First-principles data

With r²SCAN, we obtain for Ge substituting for P in RaCd₂P₂ (P-3m1) (1 in 12) (remark: doubtful: the moment doesn't fit the electron count, so bands are partly filled on this k-mesh) a cell spin magnetic moment of 0.555 μ_B and a maximum local spin moment of 0.101 μ_B.
With HSE12, we obtain for the (001) surface of LaPb (I41/amd) (5.5 Å film) a computed band-gap energy of 0.00 eV.